{"compound": "H-transfer step from adsorbed CH2CCHC to the Ru(10-11) surface, CH2CCHC* → CHCCHC* + H*", "method": "RPBE//rev-vdW-DF2", "remark": "not checked against measurements", "reaction energy (each species adsorbed separately) [eV]": -0.26}